r2SCAN meta-GGA gives AlPdMg2 (0001) (P6_3/mmc) (t_film = 8.6 Å) a D(E) averaged from about 0.2 eV below to about 0.2 eV above E_F of 0.295 states/eV per atom.
HSEsol gives Sc2MgB6 (10-10) (P6/mmm) (t_film = 9.3 Å) a vacuum work function of 3.9 eV.